Calculated properties

| formula | space group | functional | result |
|---|---|---|---|
| monoclinic Ba2 N6 Sr1 Tc2 | C2/m, No. 12 | r2SCAN meta-GGA | hole effective mass along the b axis 1.1 m0; effective hole mass along a direction 2° from the a axis 8.4 m0; effective mass of holes at 2° to the ab-plane normal 21 m0 |
| hexagonal Ba3 Nb2 O9 Sr1 | P6_3/m, No. 176 | r2SCAN meta-GGA | m* of holes parallel to the (001) plane 8.2 m0; m_h* (∥ c) 36 m0 |
| trigonal Cs2 H6 Si1 | P-3m1, No. 164 | r2SCAN meta-GGA | m* of holes parallel to the (001) plane 1.9 m0; m_h* (∥ c) 1.6 m0 |
| orthorhombic Ca1 Lu2 O4 | Cmcm, No. 63 | r2SCAN meta-GGA | m_h* (∥ c) 0.74 m0; hole effective mass along the b axis 4.8 m0; effective hole mass parallel to a 8.1 m0 |